DFT results

RhSi (space group P21/c), holes by r2SCAN + SOC (remark: The undoped crystal's own electrons and holes change the coefficient by 10 μV/K or more up to 10²⁰ per cm³ at 300 K, up to 10²¹ at 600 K and up to 10²¹ at 900 K, and the second set's often at heavier doping and lower temperature too. Those values, of which some even have their sign reversed, hang on the overlap, and on giving electrons and holes the same relaxation time. HSE06 gives these bands no gap) -> S (300 K, doping 1e+18 cm⁻³) -4 μV K⁻¹, S (300 K, doping 1e+19 cm⁻³) -4 μV K⁻¹, S (300 K, doping 1e+20 cm⁻³) -2 μV K⁻¹, S (300 K, doping 1e+21 cm⁻³) 19 μV K⁻¹
CaTiTeO6 (space group P312), electrons by HSE06 + SOC -> S (300 K, doping 1e+18 cm⁻³) -486 μV K⁻¹, S (300 K, doping 1e+19 cm⁻³) -291 μV K⁻¹, S (300 K, doping 1e+20 cm⁻³) -121 μV K⁻¹, S (300 K, doping 1e+21 cm⁻³) -36 μV K⁻¹
orthorhombic MgBa2AsP (space group Cmc2_1), hole transport by HSE06 + SOC -> S (300 K, doping 1e+18 cm⁻³) 450 μV K⁻¹, S (300 K, doping 1e+19 cm⁻³) 258 μV K⁻¹, S (300 K, doping 1e+20 cm⁻³) 109 μV K⁻¹, S (300 K, doping 1e+21 cm⁻³) 31 μV K⁻¹
monoclinic Cd3Se2S (space group Cc), electrons as charge carriers by r2SCAN + SOC -> S (300 K, doping 1e+18 cm⁻³) -223 μV K⁻¹, S (300 K, doping 1e+19 cm⁻³) -77 μV K⁻¹, S (300 K, doping 1e+20 cm⁻³) -22 μV K⁻¹
monoclinic ZrPbTl2S4 (space group C2/c), electrons as charge carriers by r2SCAN + SOC (remark: The undoped crystal's own electrons and holes change the coefficient by 10 μV/K or more up to 10¹⁸ per cm³ at 900 K, and the second set's often at heavier doping and lower temperature too. Those values hang on the gap, and on giving electrons and holes the same relaxation time. r2SCAN usually makes a gap too narrow. HSE06 gives these bands a gap of 1.19 eV) -> S (300 K, doping 1e+18 cm⁻³) -367 μV K⁻¹, S (300 K, doping 1e+19 cm⁻³) -181 μV K⁻¹, S (300 K, doping 1e+20 cm⁻³) -54 μV K⁻¹, S (300 K, doping 1e+21 cm⁻³) -20 μV K⁻¹
BaPt(SO4)2 (space group C2/m), electrons by HSE06 + SOC -> S (300 K, doping 1e+18 cm⁻³) -730 μV K⁻¹, S (300 K, doping 1e+19 cm⁻³) -532 μV K⁻¹, S (300 K, doping 1e+20 cm⁻³) -332 μV K⁻¹, S (300 K, doping 1e+21 cm⁻³) -122 μV K⁻¹
tetragonal Al2SiTe (space group I-42d), hole transport by HSE06 + SOC -> S (300 K, doping 1e+18 cm⁻³) 432 μV K⁻¹, S (300 K, doping 1e+19 cm⁻³) 256 μV K⁻¹, S (300 K, doping 1e+20 cm⁻³) 130 μV K⁻¹, S (300 K, doping 1e+21 cm⁻³) 47 μV K⁻¹
La2Zr2O5Se2 (space group I4/mmm), holes by r2SCAN + SOC -> S (300 K, doping 1e+18 cm⁻³) 471 μV K⁻¹, S (300 K, doping 1e+19 cm⁻³) 273 μV K⁻¹, S (300 K, doping 1e+20 cm⁻³) 87 μV K⁻¹, S (300 K, doping 1e+21 cm⁻³) 34 μV K⁻¹